Calculated properties

PBE predicts that silver cobalt oxide (R-3m, no. 166) (remark: without LO-TO splitting) has a highest Γ-point phonon frequency of 614 cm⁻¹.

MACE-MPA-0 (machine-learned potential) gives Pt6Ge2Si (P-6, no. 174) an elastic constant C44 of 42.47 GPa, a Voigt-Reuss-Hill Poisson ratio ν_VRH of 0.446, a longitudinal wave speed cL in a polycrystal of 3.698 km s⁻¹, a transverse acoustic velocity vT in polycrystalline form of 1.159 km s⁻¹ and a Debye temperature from elastic constants of 157.7 K.